Simulation summary

Within r2SCAN+rVV10//rev-vdW-DF2, CH3C(CH)O_ads on platinum (111) (remark: the same calculation in rev-vdW-DF2 missed its lab check) is found to have a reaction energy to form it from the gases CH4, H2O and H2 of 2.85 eV.
A Co-for-Zn substitution in zinc-blende ZnTe (net magnetization 3 μB (q = 0), 2 μB (q = -1)) was studied in DFT-r2SCAN (remark: such values missed their lab check), where its Franck–Condon relaxation energy in charge state 0 after a vertical transition from charge state -1 equals 0.16 eV, its Huang–Rhys factor S for relaxation in charge state 0 from the geometry of charge state -1 equals 12, its effective mode energy in charge state 0, one-dimensional 0/-1 configuration coordinate equals 11 meV, its Franck–Condon relaxation energy in charge state -1 after a vertical transition from charge state 0 equals 0.15 eV, its Huang–Rhys factor S for relaxation in charge state -1 from the geometry of charge state 0 equals 11 and its effective mode energy in charge state -1, one-dimensional 0/-1 configuration coordinate equals 11 meV.
A Ga atom (neighbours O at 1.80, 1.85 and 1.89 Å; H at 1.64 Å; nearest metal In at 3.36 Å; 1.64 Å from the defect) at interstitial H (charge -1; as H on metal; nearest metals Ga at 1.6 Å, In at 2.0 Å, In at 3.1 Å, In at 3.3 Å and In at 3.4 Å) in a-InGaZnO (In:Ga:Zn = 4:1:1) was studied in DFT-r2SCAN (remark: not checked against measurements; a learned potential made the glass; usually not the lowest form at this charge; includes a lasting rearrangement of the glass; without the cell's charged background, about 0.2 eV higher per unit of positive charge; with the core hole its sign may differ), where its Ga 1s binding energy shift in the initial-state approximation, relative to the Ga mean in the pristine film equals 0.23 eV and its change in the atom's initial-state Ga 1s binding energy on introducing the defect equals 0.18 eV.
A Cl atom (bonded to Si, and to Zr of the surface; one of 2 alike) of intact adsorbed SiCl4 on hydroxylated monoclinic ZrO2 (-111) facet with 4.5 μ-OH groups per nm² (surface concentration Γ = 0.75 nm⁻²) was studied in r2SCAN+rVV10 (remark: partly dissociated, with a bond stretched by over 18%; a bond of the surface opens), where its chlorine–silicon bond length equals 2.47 Å, its Cl–Zr bond length to the surface equals 2.67 Å and its z − z(top heavy atom of the adsorbate-free surface) equals 0.7 Å.
Within DFT-r2SCAN, non-centrosymmetric orthorhombic Pca21 HfO2 with Se on 3.12% of the anion positions (zero stress, Hf32O62Se2 supercell, homogeneous switching via Pbcm with O atoms crossing the cation planes) (remark: not checked against measurements) is found to have a polarisation switching barrier of 113.4 meV per formula unit, an end-point energy difference of the switching path (final minus initial) at fixed dopant arrangement of 0.1 meV per formula unit and a half the switched polarization along c of 60.2 μC/cm².
Within DFT-PBEsol, the band of the antisymmetric C-H stretch of CH3 bonded to S (2 modes per cell) at the reacting site after the step OH* + MeSO3H → O3SMe* + H2O on hydroxylated (-111) face of monoclinic-phase HfO2 with singly coordinated OH at 2.3 nm⁻² and bridging OH at 2.3 nm⁻² (cell covering 1.3 square nanometres) (remark: not checked against measurements; the product may have lower forms; rough, from few k-points) is found to have an IR band intensity per simulation cell (sum over both field directions parallel to the surface) of 1.4 km/mol.
Within PBE0-D3(BJ)//ωB97X-D3(BJ), the reactant complex of the gas-phase protolysis ScCl3 + CH3C(O)OH → Sc(CH3C(O)O)Cl2 + HCl (singlet) (remark: not checked against measurements) is found to have a relative enthalpy ΔH at 298 K (isolated reactants taken as zero) of -165.6 kJ mol⁻¹.
Within DFT-HSE06, substitutional C on an O site with added H near the amorphous HfO2/amorphous In3GaZn2O8 interface (distance from interface 1 into the amorphous In3GaZn2O8: 2.5 Å) (remark: one site in one model; the passivant doesn't stay bonded at the defect; its depth differs with its charge; this method missed its lab check) is found to have an isotropic 115In hyperfine splitting constant of the atom bearing the most spin density, in the +4 charge state of 2028.4 MHz.
In_2 cluster on the clean TaC(100) surface (lowest-energy structure lying parallel to the surface) was studied in r2SCAN+rVV10, where its smallest In-In separation within the cluster equals 3.12 Å, its nearest-neighbor distance to a surface C atom equals 2.36 Å, its Q_Bader of the cluster equals 0.17 e, its Hirshfeld-partitioned net spin moment on the supported cluster equals 0.0 μB and its cluster–support adhesion energy, E_adh (gas-phase cluster fixed in the adsorbed geometry as reference, positive for binding) equals 4.07 eV.
Janus monolayer Sn2STe of SnS type with Sn–S in the top sublayer and Sn–Te in the bottom sublayer (coherent polarization switching at fixed lattice, s = path length over all atoms) was studied in r2SCAN+rVV10 (remark: not checked against measurements; the gap closes away from the polar form, so it's sensitive to the k-mesh), where its ΔE(s = 0 → 0.16 Å) equals 20.2 meV per 4-atom cell, its ΔE(s = 0 → 0.3 Å) equals 72.1 meV per 4-atom cell, its ΔE(s = 0 → 0.44 Å) equals 128.2 meV per 4-atom cell, its ΔE(s = 0 → 0.59 Å) equals 169.9 meV per 4-atom cell and its ΔE(s = 0 → 0.75 Å) equals 183.8 meV per 4-atom cell.
P on N's site next to interstitial Ga in wurtzite GaN (P63mc) (charge +1, C1 symmetry, local vibrational mode: the 2nd highest of 4 found about its light atoms, in a phonon gap) was studied in RPBE at r2SCAN's lattice (remark: its lab check passed, but had no case like this), where its harm. freq. equals 417 cm^-1.
A B-for-O substitution in MgO (magnesium oxide) (Fm-3m) (1×10^20 uncharged defects per cm³, each with 3 unpaired electrons) was studied in r2SCAN + T-matrix and Boltzmann transport (remark: this method missed its lab check; leaves out scattering by the defect's spin or reorientation), where its average phonon-defect scattering rate at 2 THz due to force-constant changes only equals 0.070 ns⁻¹, its average phonon-defect scattering rate at 3 THz due to force-constant changes only equals 0.44 ns⁻¹, its average phonon-defect scattering rate at 4 THz due to force-constant changes only equals 1.8 ns⁻¹, its average phonon-defect scattering rate at 6 THz due to force-constant changes only equals 18 ns⁻¹, its average phonon-defect scattering rate at 8 THz due to force-constant changes only equals 140 ns⁻¹ and its average phonon-defect scattering rate at 12 THz due to force-constant changes only equals 140 ns⁻¹.
Within r2SCAN+rVV10, a free-standing (-111) film of 6 cation layers cut from monoclinic (P21/c) ZrO2 (bare, doped with 1 Ce for Zr per 44 Å² cell, dopants in the middle layers) (remark: not checked against measurements) is found to have an ECN_av(Ce) of 6.7, a ⟨d_bond⟩ of Ce of 2.248 Å, an average Bader charge on the cerium atoms of 2.39 e and a mean change in the vectors of bonds distant from the dopant sites of 0.01 Å.
Within ωB97X-D3(BJ), gaseous Ti(SiH3)(CH3)Cp2 is found to have a μ_tot of 3.56 D.
Within ωB97M-V//ωB97X-D3(BJ), the gas-phase dissociation InH3(AsH3)⁻ (rearranged) → InH2(AsH3)⁻ + H (remark: not checked against measurements) is found to have a dissociation energy at 0 K of 2.36 eV.
Within DFT-r2SCAN, an O atom (bonded to 3 In and 1 Zn at 1.89 to 2.37 Å) in amorphous In-Ga-Zn oxide (In:Ga:Zn = 10:1:1) (defect-free, quenched sample 7) (remark: such values missed their lab check; a learned potential made the glass) is found to have a C_Q (e²qQ/h) of ¹⁷O of 2.48 MHz and an EFG asymmetry parameter η of 0.35.
Within r2SCAN + Landauer transport, Co at the Σ9 (221)[1-10] symmetric tilt grain boundary in fcc Rh (substituting for Rh, 1.15 solute atoms per nm²) (remark: this method missed its lab check on pure metals' clean boundaries; what a magnetic solute adds depends strongly on the functional; may not be converged) is found to have a specific resistance of the spin-up channel of 0.830 fΩ m² and a spin-down areal resistance of 0.830 fΩ m².
Be on Ga's site next to Te on Sb's site in zinc-blende GaSb (F-43m) (in its lowest form at each charge) was studied in DFT-HSE06 (remark: not checked against measurements), where its isotropic elastic dipole in charge state 0 (positive for lattice expansion) equals -4.2 eV.
Within DFT-r2SCAN, a Zn atom (bonded to 4 O at 1.96 to 1.99 Å) in amorphous Ga-Zn oxide (Ga:Zn = 1:1) (defect-free, quenched sample 4) (remark: such values missed their lab check; a learned potential made the glass) is found to have a nuclear quadrupole coupling constant C_Q of ⁶⁷Zn of -7.8 MHz and an EFG asymmetry parameter η of 0.87.
Within DFT-HSE06, interstitial He diffusion in cubic yttrium oxide (Ia-3) (path: the lowest for long-range travel, charge 0) (remark: not checked against measurements) is found to have a migration barrier of 0.83 eV, a migration volume (positive if pressure raises the barrier) of 2.1 Å3, a strain derivative of the migration barrier for biaxial strain in the (001) plane (tensile positive), minimum over orientations of -30 meV/%, a strain derivative of the migration barrier for biaxial strain in the (001) plane (tensile positive), maximum over orientations of -5 meV/%, a (∂Em/∂ε)_min over orientations, uniaxial stress along [110], tension positive of -32 meV/% and a maximum strain derivative of the migration barrier over orientations, uniaxial stress along [110] (tensile strain positive) of 8 meV/%.
Within DFT-HSE06, a Re-for-In substitution in c-indium oxide (on In bonded to 6 O at 2.19 Å on average, magnetization 0 μB per cell at charge +4 and 1 μB per cell at charge +3) (remark: the host also self-traps holes; such barriers missed their lab check, and real ones can be far lower) is found to have a classical hole trapping barrier from configuration-coordinate potential energy curves, defect charge +3 before capture of 0.00 eV and a Marcus barrier for valence-band hole capture by the +3 charge state of 0.00 eV.
Within dielectric-dependent r2SCAN hybrid on r2SCAN geometries, substitutional S on the C site at the Si-core 30° Shockley partial in SiC (silicon carbide) (F-43m) (Burgers vector 1/6⟨112⟩, line along ⟨110⟩, glide plane (111), core structure: glide set, with its core atoms paired along the line, one defect per 12.3 Å of line) (remark: the same calculation in r2SCAN missed its lab check in Si) is found to have a binding energy to the dislocation in charge state +2 (positive = attractive) of 0.82 eV.
An O atom (neighbours Ga at 1.85 Å (which has 4 O), Ga at 1.95 Å (4 O), In at 2.19 Å (6 O), Zn at 2.29 Å (4 O)) in a-InGaZnO (In:Ga:Zn = 2:1:1) (no defects, quench #8) was studied in LAK ΔSCF on r2SCAN geometries (remark: not checked against measurements; a learned potential made the glass), where its ΔBE(O 1s) relative to the O mean in the defect-free film equals 1.01 eV.
Within HSE06 ΔSCF, an O atom (bonded to 3 Hf at 2.02 to 2.28 Å; 5.2 Å from the defect's centre; 3.2 Å into the amorphous HfO2 from the SiO2/HfO2 interface nearest the channel's lower face) at interstitial H (charge +1; 5.2 Å into the amorphous HfO2 from the SiO2/HfO2 interface nearest the channel's lower face) in a stack of (110) silicon with HfO2 over an interlayer of SiO2 (remark: atoms' shifts narrowly missed their lab check; one small model of the interface; includes a wider rearrangement of the stack) is found to have an O 1s core-level shift relative to the same atom in the defect-free structure of 1.49 eV.
Within BEEF-vdW on rev-vdW-DF2 geometries, an ordered monolayer of the amine C10H6F17N (R-NH2 → RNH2*, R = 1H,1H,2H,2H-perfluorodecyl) on adsorbate-free TiN(100) (molecular coverage 3.2 nm⁻², 2 per periodic cell) (remark: this kind of calculation missed its lab check; such changes were mostly too negative) is found to have a change in work function after coating (Δφ) of -0.28 eV.
a Ga vacancy with added 3 H near the interface of Al2O3 on GaN(0001) (distance from interface 1 0.8 Å, within GaN, (0001) Ga-face in contact with Al2O3) was studied in DFT-HSE06 (remark: one site in one model; a broken-symmetry spin state; not checked against measurements), where its energy required to remove 3 H as free atoms, with the charge staying at 0 equals 14.23 eV.
W-site K in amorphous W4N (site average) was studied in DFT-r2SCAN (remark: a learned potential made the glass), where its QB(K) equals 0.47 e, its atomic volume of K from Bader analysis equals 12.9 Å3, its magnetic moment of K equals 0 μB and its shortest K–X distance (X = any atom) equals 2.47 Å.
CH3OH* → CH2OH* + H* on EtCp-precovered Ru(10-15) (1.8 EtCp/nm²) (1.69 nm² of surface per periodic cell) was studied in rev-vdW-DF2 (remark: this method missed its lab check on clean surfaces' barriers; any barrier to entering the layer is left out), where its Ea,app (from the gas-phase reactant) equals -0.19 eV.
a single adatom of Zr at a step of type A (square microfacet) on Re(0001) was studied in transition-state theory on RPBE with r2SCAN+rVV10's prefactor (remark: the same calculation in r2SCAN+rVV10 missed its lab check on barriers), where its downhill hop rate across the step edge, per path, 25 °C equals 4.0 s⁻¹, its downhill hop rate across the step edge, per path, 100 °C equals 920 s⁻¹, its downhill hop rate across the step edge, per path, 250 °C equals 450000 s⁻¹ and its downhill hop rate across the step edge, per path, 400 °C equals 1.4e+07 s⁻¹.
An O atom (bonded to 2 In and 1 Ga; 3.12 Å from the defect) at interstitial H (charge -1; as H on metal; nearest metals Ga at 1.7 Å, In at 1.8 Å, Zn at 3.0 Å, In at 3.0 Å and Zn at 3.1 Å) in amorphous In-Ga-Zn oxide (In:Ga:Zn = 2:1:2) was studied in LAK on r2SCAN geometries (remark: such values missed their lab check; a learned potential made the glass; usually not the lowest form at this charge; includes a lasting rearrangement of the glass), where its C_Q (e²qQ/h) of ¹⁷O equals 4.85 MHz.
Within DFT-r2SCAN, an O atom (bonded to 2 In and 1 Ga; 3.83 Å from the defect) at an O vacancy (charge +2; the missing O was bonded to 2 In and 1 Ga; nearest metals Ga at 2.1 Å, In at 2.3 Å, In at 2.4 Å, In at 3.4 Å and In at 3.6 Å) in amorphous In-Ga oxide (In:Ga = 2:1) (remark: not checked against measurements; a learned potential made the glass; without the cell's charged background, about 0.2 eV higher per unit of positive charge; with the core hole its sign may differ) is found to have an O 1s binding energy shift in the initial-state approximation, relative to the O mean in the pristine film of 0.06 eV and a change in the atom's initial-state O 1s binding energy on introducing the defect of 0.16 eV.
Substitutional W in diamond cubic silicon (Fd-3m) (charge -1, spin 1/2, about D2d symmetry, nucleus: Si with 3 Si at 2.35 to 2.36 Å and 1 W at 2.41 Å, 2.41 Å from the atom with the most spin, mean of 4 alike) was studied in DFT-HSE06 (remark: the isotropic part lacks core polarization), where its ²⁹Si isotropic hyperfine coupling constant equals 40.4 MHz and its b(²⁹Si) (A∥ = a + 2b) equals 0.81 MHz.